First-principles data

Calculations on Mg2Zn2S3Se [P1] (P1 order with 50% unlike pairs) with PBE (remark: doubtful: it relaxed to a cell whose proportions differ from the given one's by over 8%) yield an E_rel (reference: Cm ordering, 58% unlike pairs) of 13.70 meV atom⁻¹.